| formula | symmetry | case | functional | result |
|---|---|---|---|---|
| Mo3W2Pd2N3 | P3m1, No. 156 | - | r2SCAN | calculated bandgap energy 0.00 eV |
| BeCu12Ca3O16 | Fmm2, No. 42 | - | HSE06 | calculated bandgap energy 2.25 eV |
| AlGe2Se | P-3m1, No. 164 | neutral Se vacancy, Se-rich | r²SCAN+rVV10 | formation enthalpy 4.23 eV |
| yttrium trichloride (YCl3) | P6_3/mmc, No. 194 | - | HSE06 | calculated bandgap energy 4.71 eV |